First-principles data

| formula | symmetry | system | functional | remark | result | observed |
|---|---|---|---|---|---|---|
| C20H8Se2 | P21/c, monoclinic | - | RS-DDH | - | calculated minimum direct energy gap 3.241 eV | - |
| RuO4 | I-42m, tetragonal | - | r2SCAN+D3(BJ) | - | calculated minimum direct energy gap 2.692 eV | - |
| CS2 | Pnma | - | B3LYP | - | calculated minimum direct energy gap 4.651 eV | - |
| AlIn3Br12 | C2, monoclinic | biaxially strained by +1.6% in the (100) plane | sX-LDA | - | calculated minimum direct energy gap 3.498 eV | - |
| BeCuGaSe3 | Cc | - | DD-r2SCANH | - | calculated minimum direct energy gap 2.055 eV | - |
| KYHfTiO6 | F-43m | - | QSGW | - | calculated minimum direct energy gap 4.879 eV | - |
| BaTa2O6 | C2/m, monoclinic | - | LDA | - | calculated minimum direct energy gap 4.005 eV | BaTa2O6 (tetragonal, P4/mbm): band gap 3.8 eV |
| BeCd5Se6 | P3m1, trigonal | - | HSE06 | - | calculated minimum direct energy gap 1.685 eV; harmonic average of the effective mass of holes over crystal directions 0.361 m_e | - |
| Ag3Zn6Ga2BO12 | I222, orthorhombic | biaxially strained by +0.75% in the (010) plane | HSE06 | - | calculated minimum direct energy gap 1.686 eV | - |
| KRb5Ag2Br4 | C2/m, monoclinic | -1.5% [100] uniaxial strain | HSE06 | - | calculated minimum direct energy gap 2.290 eV; total energy per atom referenced to zero strain 0.335 meV per atom; σ_uniaxial (tensile > 0) -0.162 GPa | - |
| wurtzite ZnS | P63mc, hexagonal | biaxially strained by -1.5% in the (11-20) plane | HSE06 | - | calculated minimum direct energy gap 3.465 eV | unstrained ZnS (2H, P63mc): band gap 3.91 eV (2 K, gap at Gamma) |
| Pb5SO8 | P21/c | +2% biaxial strain in the (001) plane | r²SCAN | doubtful: the cell may not be fully relaxed | calculated minimum direct energy gap 2.864 eV | - |